Calculated properties

According to TASK, a near-interface Al_In defect in a-Al2O3/In2O3(001) (bixbyite) (in the bixbyite In2O3 region, d = 6.6 Å from interface 1) (remark: one site in one model; shallow levels aren't counted) has a stable charge with the Fermi level at the VBM of bixbyite In2O3 of 2 e and a stable charge with the Fermi level at the CBM of bixbyite In2O3 of 0.00 e.